DFT results

[scalar-relativistic CCSD(T)] an isolated pair of neutral Ar and Zn atoms, lowest electronic state found, relative to the separate atoms (remark: not checked against measurements): interaction energy (1.8 Å apart) = 4.336 eV, interaction energy (2 Å apart) = 2.430 eV, interaction energy (2.2 Å apart) = 1.422 eV, interaction energy (2.4 Å apart) = 0.844 eV, interaction energy (2.6 Å apart) = 0.498 eV, interaction energy (2.8 Å apart) = 0.289 eV
[scalar-relativistic r2SCAN] two-atom system of uncharged Cr and Pt in free space, lowest state found, E(AB) − E(A) − E(B) (remark: not checked against measurements): interaction energy (0.3 Å apart) = 10340.7 eV, interaction energy (0.35 Å apart) = 6881.7 eV, interaction energy (0.4 Å apart) = 4679.7 eV, interaction energy (0.45 Å apart) = 3278.1 eV, interaction energy (0.5 Å apart) = 2362.7 eV, interaction energy (0.6 Å apart) = 1292.7 eV
[scalar-relativistic r2SCAN] two-atom system of uncharged Ti and Tl in free space, lowest state found, E(AB) − E(A) − E(B) (remark: not checked against measurements): interaction energy (0.3 Å apart) = 9987.7 eV, interaction energy (0.35 Å apart) = 6688.6 eV, interaction energy (0.4 Å apart) = 4584.7 eV, interaction energy (0.45 Å apart) = 3237.0 eV, interaction energy (0.5 Å apart) = 2354.8 eV, interaction energy (0.6 Å apart) = 1317.6 eV
[scalar-relativistic MP2] two-atom system of uncharged H and O in free space, lowest state found, E(AB) − E(A) − E(B) (remark: not checked against measurements): interaction energy (0.25 Å apart) = 147.2 eV, interaction energy (0.3 Å apart) = 96.30 eV, interaction energy (0.35 Å apart) = 63.39 eV, interaction energy (0.4 Å apart) = 41.52 eV, interaction energy (0.45 Å apart) = 26.72 eV, interaction energy (0.5 Å apart) = 16.57 eV